According to DFT (LDA), PbBaSO$_{6}$ [P312] has an electron effective mass of 0.46 m_0.
At the AM05 level, BaGa4Si3 [P4/mmm] shows a formation energy from the elements of -0.16 eV per atom.
At the DFT-HSE06 level, iron diboride (FeB$_{2}$) [Pnma] (20 GPa) shows a computed direct gap E$_{g}$,dir of 1.484 eV.
According to PET-OMAD-S (machine-learned potential), AlIn$_{5}$As$_{6}$ (aluminum indium arsenide) [P-31m] has a formation energy from the elements of -0.04 eV per atom.